First-principles data

Crystal, Symmetry, Theory, Result
tetragonal Sr2RhIr3Ga4, P-4m2, r²SCAN, calculated band-gap energy (incl. SOC) 0.00 eV
orthorhombic Ni2CoTe2, Ibam, r²SCAN, Ni 3d partial density of states at the Fermi level per eV per Ni atom 0.52; Co 3d partial density of states at the Fermi level per eV per Co atom 0.56; Te 5s partial density of states at the Fermi level per eV per Te atom 0.021; Te 5p partial density of states at the Fermi level per eV per Te atom 0.24
V(PO4)(OH), P-1, HSE06, calculated minimum direct band gap 2.77 eV
monoclinic LaGaZrO5, C2/c, r²SCAN, effective mass of holes at 6° to the bc-plane normal 1.4 m₀; hole effective mass m_h* at 6° from [001] 2.9 m₀; hole effective mass along the b axis 9.6 m₀